- one Ne atom on free-standing graphene with a divacancy, permeation TS: r²SCAN+rVV10 harmonic wavenumber of the guest with the sheet held still (highest mode) 635 cm-1, harmonic wavenumber of the guest with the sheet held still (2nd highest mode) 407 cm-1, imaginary wavenumber along the path with the sheet held still 323 cm-1
- one HCl molecule on free-standing monolayer h-BN with a four-atom hole (one N and its three neighbours) whose 6 rim atoms are replaced by O, at the transition state for passing through: r²SCAN+rVV10 harmonic wavenumber of the guest with the sheet held still (highest mode) 2891 cm-1, harmonic wavenumber of the guest with the sheet held still (2nd highest mode) 466 cm-1, harmonic wavenumber of the guest with the sheet held still (3rd highest mode) 347 cm-1, harmonic wavenumber of the guest with the sheet held still (4th highest mode) 261 cm-1, harmonic wavenumber of the guest with the sheet held still (5th highest mode) 192 cm-1, imaginary wavenumber along the path with the sheet held still 117 cm-1
- one F atom + free-standing SV graphene (one C vacancy), at its landing site: r²SCAN+rVV10 harmonic wavenumber of the guest with the sheet held still (highest mode) 719 cm-1, harmonic wavenumber of the guest with the sheet held still (2nd highest mode) 311 cm-1, harmonic wavenumber of the guest with the sheet held still (3rd highest mode) 257 cm-1
- one molecule of NH₃ on freestanding holey graphene with one carbon hexagon removed and the 6 C atoms bordering the hole exchanged for O, permeation TS: r²SCAN+rVV10 harmonic wavenumber of the guest with the sheet held still (7th highest mode) 327 cm-1, harmonic wavenumber of the guest with the sheet held still (8th highest mode) 324 cm-1, harmonic wavenumber of the guest with the sheet held still (9th highest mode) 204 cm-1, harmonic wavenumber of the guest with the sheet held still (10th highest mode) 192 cm-1, harmonic wavenumber of the guest with the sheet held still (11th highest mode) 167 cm-1, imaginary wavenumber along the path with the sheet held still 113 cm-1
- single helium atom on a perfect, unsupported monolayer of hexagonal BN, permeation TS: r²SCAN+rVV10 harmonic wavenumber of the guest with the sheet held still (highest mode) 1723 cm-1, harmonic wavenumber of the guest with the sheet held still (2nd highest mode) 1721 cm-1, imaginary wavenumber along the path with the sheet held still 1052 cm-1
- one He atom on free-standing pristine monolayer 1T-HfS2, permeation TS: r²SCAN+rVV10 (remark: bonds of the sheet break open) harmonic wavenumber of the guest with the sheet held still (highest mode) 756 cm-1, harmonic wavenumber of the guest with the sheet held still (2nd highest mode) 587 cm-1, real wavenumber along the path with the sheet held still 191 cm-1
- one Br atom on free-standing monolayer h-BN with a four-atom hole (one N and its three neighbours) whose 6 rim atoms are replaced by O, at the transition state for passing through: r²SCAN+rVV10 harmonic wavenumber of the guest with the sheet held still (highest mode) 175 cm-1, harmonic wavenumber of the guest with the sheet held still (2nd highest mode) 161 cm-1
- one Ar atom on free-standing monolayer h-BN with a triangular nine-atom hole (six B and three N) whose 9 rim atoms each carry one H, permeation TS: r²SCAN+rVV10 (remark: within the noise) harmonic wavenumber of the guest with the sheet held still (2nd highest mode) 94 cm-1, real wavenumber along the path with the sheet held still 44 cm-1
- one Ar atom on free-standing pristine monolayer InSe, permeation TS: r²SCAN+rVV10 harmonic wavenumber of the guest with the sheet held still (highest mode) 299 cm-1, harmonic wavenumber of the guest with the sheet held still (2nd highest mode) 297 cm-1, imaginary wavenumber along the path with the sheet held still 101 cm-1